Calculated properties

compound; case; method; remark; result
H split-off from the Ru(C₆H₆)(chd) adsorbate, leaving Ru(cyclo[CCHCHCHCHCH])(chd)* and H*, on Ru(0001) precoated with 2.5 CN per square nanometre; 1.59 nm² cell, chd: 1,3-cyclohexadiene; harmonic transition-state theory on r2SCAN+rVV10//rev-vdW-DF2; "the same calculation in rev-vdW-DF2 missed its lab check on clean surfaces' barriers; an adsorbate's ring lies on the surface, and has nearly left its metal"; log10 of the backward rate constant in site⁻¹ s⁻¹ at 300 °C and unit coverages -18.0
NH₂/H-terminated Si(100)-(2×1) (one of each per dimer, all NH₂ on the same side of the dimer row); band of the antisymmetric C-H stretch of CH3 bonded to C (6 modes per cell) at the reacting site after the step N-H* + Hf(NEtMe)4 → N-Hf(NEtMe)3* + HNEtMe, 1.2 nm² surface cell; r2SCAN+rVV10; the product may have lower forms; "harmonic vibrational frequency of the band's lowest mode 3067 1/cm; ν̃_harm of the band's highest-wavenumber component 3099 1/cm"